DFT results

α-quartz GeO$_{2}$ (space group P3$_{1}$21), complex of F on the O site and interstitial H (F$_{O}$–H$_{i}$), in its lowest form at each charge
functional: HSE06
remark: the pair may not be bound; not checked against measurements
slope of defect formation energy vs. (001) biaxial tensile strain, charge state +2, Fermi level at VBM: 35 meV/%
rate of change of the formation energy with uniaxial-stress tensile strain along [100], q = +2, Fermi energy at the valence band edge, lowest value over orientations: -19 meV/%
formation energy change per unit tensile strain under [100] uniaxial stress, highest value over orientations, q = +2, E$_{F}$ at the valence band maximum: 45 meV/%

lanthanum-doped Ga$_{0.75}$Sc$_{0.25}$N, rocksalt phase, doping level 4.17% of cation sites, stress-free, one quasi-random Ga34Sc12La2N48 cell
functional: r2SCAN+rVV10
remark: this method missed its lab check
energy difference from the wurtzite phase, E − E$_{wurtzite}$: 482.1 meV per formula unit

bare RuAl(110), surface Al atom (bonded to 6 Ru and 2 Al, and to N and Si of the adsorbate; 0.2 Å above the adsorbate-free surface's top heavy atom) beside reacted SiH3(NMe2) (split into C2H7NSi (on Al and Ru) and 2 × H (on Ru)), coverage 1.00 per nm²
functional: RPBE ΔSCF on r2SCAN+rVV10 geometries
remark: its lab check passed, but had no case like this; other products may be lower
Al 2p3/2 chemical shift referenced to the substrate's own Al 2p3/2 line: 0.62 eV

cleavage of the Si–N bond of the silicon nitride cluster model Si(NH$_{2}$)$_{2}$F-NHSiH$_{3}$ by H$_{3}$PO$_{4}$ in aqueous solution, 1 further explicit water, etchant at 1 mol/L, associative path
functional: ωB97M-V/SMD//B3LYP-D4
remark: this method missed its lab check
ΔE(IM3, adduct) relative to separated reactants: -149.5 kJ/mol
electronic energy change from the separated reactants to the fourth transition state (transfer of hydrogen): -150.9 kJ/mol
relative electronic energy of intermediate 4 (adduct, separated reactants = 0): -164.4 kJ/mol
electronic energy of the fifth transition state relative to the separated reactants (H transfer): -160.3 kJ/mol
E$_{el}$(INT5, adduct) − E$_{el}$(separated reactants): -193.4 kJ/mol
electronic energy of the sixth transition state relative to the separated reactants (Si-N breaks): -149.4 kJ/mol

gas-phase dissociative ionization e⁻ + RhCp(CO)(SMe2) → Rh(CO)(SMe2) + Cp⁺ + 2 e⁻
functional: PBE0-D3(BJ)//ωB97X-D3(BJ)
remark: not checked against measurements
thermochemical onset at 0 K: 11.56 eV

one Cu atom on free-standing monolayer 1H-MoS2 with two S vacancies, one in each face and as close as they can be
functional: HSE06+rVV10 on r2SCAN+rVV10 geometries
remark: not checked against measurements
cross-layer diffusion barrier starting at the landing site: 3.31 eV

AlN, complex of Ga on the Al site and interstitial H (Ga$_{Al}$–H$_{i}$), charge -1, atom: Al with 1 H at 1.75 Å and 4 N at 1.91 to 1.98 Å, 1.7 Å from the defect
functional: r2SCAN ΔSCF
remark: such values missed their lab check, which had only other elements
Al 2p core-level shift (CLS) referenced to the ideal bulk crystal: -0.72 eV
initial-state component of the aluminum 2p XPS chemical shift, referenced to the defect-free host: -0.63 eV
final-state relaxation contribution to the Al 2p BE shift from the perfect-lattice value: -0.09 eV

interstitial Cs in a-SiCN:H with 39 at.% H, charge +1, mean over cells' lowest sites
functional: r²SCAN
remark: the glass is a bond-switching model
Bader partial charge of cesium: 0.88 e
total spin moment M$_{tot}$: 0 μB

fluorite-type LuH2 (space group Fm-3m)
functional: r2SCAN + Boltzmann transport with electron-phonon scattering
remark: this method missed its lab check on Hall coefficients for a constant mean free path
normal Hall coefficient at 295 K (low field, negative for n-type conduction): 0.115 ×10⁻¹⁰ m³/C
lattice-scattering-limited Hall mobility at 295 K: 0.85 cm²/Vs

monoclinic ZrO$_{2}$, Ru on the Zr site (Ru$_{Zr}$), in its lowest form at each charge
functional: DD-r2SCAN
remark: the supercell may bias an open shell's anisotropy; not checked against measurements
P$_{min}$ (q = -1, E$_{F}$ at VBM), lowest principal value of the elastic dipole tensor P$_{ij}$ (P > 0 for expansion): -6.7 eV
middle eigenvalue of the elastic dipole tensor, charge state -1, E$_{F}$ at the valence band maximum (positive for lattice expansion): -0.3 eV
largest principal elastic dipole component, q = -1, Fermi level referenced to and set at the VBM (positive sign for lattice dilation): 3.6 eV

amorphous InGaZnO$_{4}$ with a low mass density of 4.75 g cm⁻³, In atom (bonded to 5 O; 3.19 Å from the defect) at interstitial H (charge +1; as a hydroxyl; nearest metals Ga at 2.4 Å, Zn at 2.6 Å, Ga at 3.2 Å, In at 3.2 Å and Ga at 3.4 Å)
functional: r²SCAN
remark: such values missed their lab check, which had only other elements; a learned potential made the glass; includes a lasting rearrangement of the glass
¹¹⁵In nuclear quadrupole coupling constant (C_Q): 310 MHz
asymmetry parameter η of the electric field gradient tensor: 0.28

the first intermediate in the aqueous cleavage of the Ge-O bond of Ge(OH)F2-OGe(OH)3 (a cluster model of GeO2) by HF, 3 further explicit waters, etchant at 1 mol/L, associative path; at this point: adduct
functional: ωB97M-V/SMD//B3LYP-D4
Wiberg bond index (WBI) for the Ge-O bond to the departing group: 0.71
central Ge atomic charge (IAO): 1.86 e
IAO charge q(O) of the leaving atom: -0.93 e

neutral La atom interacting with a neutral Bi atom in vacuum, lowest electronic state found, positive if the Bi end is positive
functional: scalar-relativistic r2SCAN
electric dipole moment at an internuclear distance of 0.9 Å: -0.50 D
electric dipole moment at an internuclear distance of 1 Å: -1.51 D
electric dipole moment at an internuclear distance of 1.1 Å: -2.38 D
electric dipole moment at an internuclear distance of 1.2 Å: -3.68 D
electric dipole moment at an internuclear distance of 1.3 Å: -4.54 D
electric dipole moment at an internuclear distance of 1.4 Å: -4.96 D

gaseous RuMeF3, name: trifluoro(methyl)ruthenium
functional: ωB97M-V//ωB97X-D3(BJ)
remark: a ground state's spin is unsure
spin multiplicity of the ground state: 3

Sc-doped rutile TiO$_{2}$ with 2 Sc replacing Ti and 1 O vacancy per 8 formula units, lowest arrangement found, (110) film at -2% biaxial strain, space group Imm2
functional: r2SCAN+rVV10
remark: not checked against measurements; for one orientation of the dopants
deformation energy vs. the unstressed lattice: 41.5 meV per formula unit
mean of the two in-plane principal stresses (tension taken as positive): -10.2 GPa

the gas-phase dissociative electron attachment e⁻ + nOctSH → CH3CH2CH2CH2CH2CH2CH2CHSH + H⁻, parent molecule: 1-octanethiol
functional: r2SCAN-D4//ωB97X-D3(BJ)
remark: not checked against measurements
thermochemical onset at 0 K: 3.04 eV

tetragonal (P42/nmc) HfO2 with Ti on 6.25% of the cation sites, clamped to the polar phase's (001) plane at 0% biaxial strain, in its own lowest orientation, one quasi-random Hf30Ti2O64 cell
functional: r2SCAN+rVV10
remark: the tetragonal cell is distorted, and is tetragonal only on average
Born effective charge Z* of Ti (average): 5.17 e
Born effective charge Z* of Hf (average): 5.23 e
Born effective charge Z* of O (average): -2.62 e

beta-Si3N4 (space group P63/m), Cr on Si's site, neutral, 2 unpaired electrons, 1e20 defects/cm³
functional: r2SCAN + T-matrix and Boltzmann transport
remark: this method missed its lab check; leaves out scattering by the defect's spin or reorientation; this method makes the pure crystal's conductivity far too high
average mass-only phonon-defect scattering rate at 2 THz: 0.10 ns⁻¹
average mass-only phonon-defect scattering rate at 3 THz: 0.75 ns⁻¹
average mass-only phonon-defect scattering rate at 4 THz: 2.1 ns⁻¹
average mass-only phonon-defect scattering rate at 6 THz: 20 ns⁻¹
average mass-only phonon-defect scattering rate at 8 THz: 37 ns⁻¹
average mass-only phonon-defect scattering rate at 12 THz: 29 ns⁻¹

loss of one N atom from adsorbed CH$_{3}$N to the Co/Si-terminated CoSi(100) surface, leaving CH$_{3}$* and N*
functional: optB88-vdW//rev-vdW-DF2
remark: not checked against measurements
energy change of the surface reaction, each species adsorbed on its own: 0.37 eV

electron-induced heterolytic cleavage ReBr$_{5}$ → ReBr$_{4}$⁺ + Br⁻ in the gas phase
functional: ωB97M-V//ωB97X-D3(BJ)
remark: not checked against measurements
thermochemical onset at 0 K: 6.62 eV

3C-SiC, Y on the Si site (Y$_{Si}$), charge -1, no free-carrier scattering
functional: PBEsol (partly with r2SCAN force constants) + T-matrix and Boltzmann transport
remark: the same calculation in r2SCAN missed its lab check on dopants that give free carriers; the defect's scattering is probably a little low; may not be converged in the phonon mesh; rough, as it's largely extrapolated to long waves; from a small supercell, whose images affect the defect strongly
phonon heat conductivity for 1 × 10²¹ defects per cubic centimeter at 300 K: 62.9 W/(m·K)

amorphous In-Ga-Zn oxide (In:Ga:Zn = 1:1:4), O atom (of a hydroxyl; neighbours Zn at 2.07 Å (which has 4 O), In at 2.22 Å (5 O); H at 0.998 Å; 1.0 Å from the defect) at interstitial H (charge +1; as a hydroxyl; nearest metals Zn at 2.5 Å, In at 2.6 Å, Ga at 2.7 Å, In at 2.8 Å and Zn at 2.9 Å)
functional: r²SCAN
remark: not checked against measurements; a learned potential made the glass; without the cell's charged background, about 0.2 eV higher per unit of positive charge; with the core hole its sign may differ
O 1s XPS binding energy shift (initial-state approximation) referenced to the mean of all O sites in the defect-free film: -0.12 eV
initial-state ΔBE(O 1s) vs. the same atom without the defect: 0.36 eV

an intermediate of the gas-phase ligand exchange MoF6 + Al(N(CH3)2)3 → Mo(N(CH3)2)F5 + Al(N(CH3)2)2F, singlet, with both the old and the new bonds
functional: ωB97X-D3(BJ)
separation of the aluminum and fluorine atoms between which the reaction forms a bond: 1.77 Å
Mayer bond order of the new Al–F bond made by the reaction: 0.64

gas-phase ion-pair formation e⁻ + BBr3(SMe2) → BBr3⁻ + Me2S⁺ + e⁻
functional: B2GP-PLYP-D3(BJ)//ωB97X-D3(BJ)
remark: not checked against measurements
thermochemical onset at 0 K: 8.53 eV

P42/nmc tetragonal HfO$_{2}$, La on 6.25% of cation sites, compensating O vacancies on 1.56% of O sites, clamped to the polar phase's (111) plane at +1% biaxial strain, in its own lowest orientation, one quasi-random Hf30La2O63 cell
functional: r2SCAN+rVV10
remark: this method missed its lab check; the tetragonal cell is distorted, and is tetragonal only on average
⟨ε^S⟩, static relative permittivity: 31.5
static permittivity normal to the film at fixed strain, with its fourfold axis at about 55° to the film's normal: 26.5
lowest eigenvalue of the clamped static dielectric tensor: 23.8
intermediate principal value of the clamped static dielectric tensor: 28.9
maximum principal static dielectric constant, strain-clamped: 41.8

reaction CoCp(CO)2* + H* → Co(CO)2* + CpH* on Si-terminated CoSi2(111)
functional: rev-vdW-DF2
remark: this method puts whole depositions too far uphill
energy change of the surface reaction, each species adsorbed on its own: -1.03 eV

the gas-phase dissociative electron attachment e⁻ + CoOBr → CoO + Br⁻
functional: B2GP-PLYP-D3(BJ)//ωB97X-D3(BJ)
remark: not checked against measurements; spin-contaminated
thermochemical onset at 0 K: 0.92 eV

first intermediate in the cleavage of the Si–Ge bond of the SiGe cluster model SiH(GeH$_{3}$)$_{2}$-GeH$_{3}$ by HF in aqueous solution, 3 further explicit waters, etchant at 1 mol/L, associative path; at this point: adduct
functional: B3LYP-D4/C-PCM
length of the Si–Ge bond to the leaving group: 2.397 Å
Si–F bond distance (new bond): 1.886 Å
new bond–leaving group bond angle: 90 deg

(22$\bar{4}$3) boundary between twin-related grains of WC in the WC crystal structure
functional: r²SCAN
remark: not checked against measurements
work of separation: 4.44 J/m2

an isolated pair of neutral Ru and Ir atoms, lowest electronic state found, relative to the separate atoms
functional: scalar-relativistic r2SCAN
remark: not checked against measurements
E$_{int}$ at R = 0.4 Å: 7674.4 eV
E$_{int}$ at R = 0.45 Å: 5323.1 eV
E$_{int}$ at R = 0.5 Å: 3770.8 eV
E$_{int}$ at R = 0.6 Å: 2041.3 eV
E$_{int}$ at R = 0.7 Å: 1172.3 eV
E$_{int}$ at R = 0.8 Å: 682.7 eV

*Mo(NH$_{2}$)(HF) → *Mo(NH$_{2}$) + *HF on β-Mo$_{2}$N(001) (Mo/N-terminated)
functional: harmonic transition-state theory on r2SCAN+rVV10//rev-vdW-DF2
remark: the same calculation in rev-vdW-DF2 missed its lab check on barriers; only an estimate, as no saddle converged
log10 of the forward rate coefficient in s⁻¹ at 200 °C: 9.5
log10 of the forward rate coefficient in s⁻¹ at 300 °C: 10.2
log10 of the forward rate coefficient in s⁻¹ at 400 °C: 10.6
log₁₀(k_−1/s⁻¹), reverse step, per site with θ = 1 for each reacting adsorbate, T = 300 °C: 10.6

methylated amorphous SiO2 (a model of SiOCH), with 2.8 Si-CH3 and 1.4 OH per nm², reaction CF3COOH → C2HO2F3(CH3)* (in which the surface's Si-C bond parts, with what it took from the surface in brackets), 1.45 nm² cell
functional: optB88-vdW//r2SCAN+rVV10
remark: not checked against measurements; one patch of a glass that a learned potential made; the slab may have a lower form
final-state energy with products adsorbed, relative to reactants at infinite separation: -1.59 eV